[DFT-PBEsol] SrIrIn2Ga2 in Pmma: volume per atom = 21 A^3/atom
[DFT-PBEsol] Ti3Pd3GeSi2 in Imm2: volume per atom = 17 A^3/atom
[PET-OMAD-S (machine-learned potential)] Y4Ag2InGa in R-3m: volume per atom = 23 A^3/atom
[PET-OMat-S (machine-learned potential)] Fe5Ag3PtNi in Pmm2: volume per atom = 14 A^3/atom
[MACE-MPA-0 (machine-learned potential)] Sc2BiO2 in I4/mmm: volume per atom = 17 A^3/atom
[r2SCAN+D3(BJ)-ATM+SOC] RbScPo2 in R-3m: volume per atom = 36 A^3/atom
[DFT-HSE06] Mg4SnTe4Se in Cm: volume per atom = 34 A^3/atom
[PET-OMAD-S (machine-learned potential)] BaIrAs2 in Cmcm: volume per atom = 22 A^3/atom
[DFT-r2SCAN] HgZnCdSSe2 in P1: volume per atom = 26 A^3/atom
[SOGGA] V3Ni in Pm-3n: volume per atom = 12 A^3/atom
[DFT-r2SCAN] TiCoAl4 in Amm2: volume per atom = 14 A^3/atom
[DFT-PBEsol] Mg2Pd5Au5 in C2/m: volume per atom = 16 A^3/atom